Computed values

P63mc phase of ZnO incorporating 1.2×10²¹ Sb atoms per cm³ in place of 2.78% of its Zn atoms, periodic array of neutral dopants, at the undoped r2SCAN lattice, site symmetry 3m, no spin-orbit coupling
functional: DFT (r2SCAN)
remark: not checked against measurements; another form is close in energy, and other methods may prefer it
dopant scattering strength for electrons 1.05 eV from the band edge at scattering vector 0.60 Å⁻¹, as rms matrix element times cell volume: 110 eV Å³

P-doped Si3Ge (P-4m2, 3.12% of Ge sites substituted, 3.8×10²⁰ cm⁻³), ordered alloy, periodic array of neutral dopants, at the undoped r2SCAN lattice, no spin-orbit coupling
functional: DFT (r2SCAN)
remark: not checked against measurements
dopant scattering strength for electrons 0.21 eV from the band edge at scattering vector 0.57 Å⁻¹, as rms matrix element times cell volume: 3 eV Å³